PW6B95-D3(BJ)//ωB97X-D3(BJ) run on the gas-phase protolysis TiCl4 + CH3C(O)OH → Ti(CH3C(O)O)Cl3 + HCl (remark: the same calculation in ωB97M-V missed its lab check on transition metals' reaction enthalpies) finished: enthalpy of reaction at 298 K = 6.8 kJ mol⁻¹
r2SCAN+rVV10 run on hydrogen-terminated Si(111) surface with one H atom bonded to each topmost Si, reaction Si-H* + Ta(NMe2)5 → Si-Ta(NMe2)4* + HNMe2 (ligand exchange on a hydrogen-ended surface), 1.15 nm² supercell finished: ZPE contribution to Ea (from the adsorbed state) = 0.13 eV, ZPE contribution to the barrier height measured from the separated reactants = 0.13 eV, vibrational zero-point contribution to the adsorption energy ΔE_ads in the pre-reaction complex = 0.00 eV, zero-point vibrational energy (ZPVE) correction to the energy of reaction, from separated reactants to separated products = 0.07 eV